formula & symmetry & functional & compression modulus [GPa] \\
\hline
CaSc$_2$Rh$_3$ & No. 123 & r²SCAN & 114 \\
MnNi$_6$As & No. 225 & r²SCAN & 188 \\
Mn3MoSe6 & R-3 & r²SCAN & 53 \\
BiAsTe3 & Pnma & r²SCAN+D4 & 23 \\
Zn3In2Te6 & C2 & r²SCAN+rVV10 & 38 \\
D03 Ta$_3$W & - & r²SCAN+rVV10 & 234 \\
PtTa$_{11}$N$_{12}$ & No. 155 & r²SCAN & 341 \\
LaCuOS & No. 129 & r²SCAN & 91 \\
kusachiite (Bi$_2$CuO$_4$) & - & PBEsol & 65 \\
Ti$_2$SiC MAX phase & - & PBEsol & 179 \\
Y2InSn3 & Amm2 & r²SCAN+rVV10 & 65 \\
Er$_2$GaS & No. 63 & r²SCAN & 90 \\
Pd$_{48}$SiP$_{15}$ & No. 8 & r²SCAN & 152 \\
3R-CaSi$_2$ & No. 166 & r²SCAN & 67 \\
Sc$_3$Se & No. 62 & r²SCAN & 67 \\
La$_5$AsS$_4$ & No. 12 & r²SCAN+rVV10 & 83 \\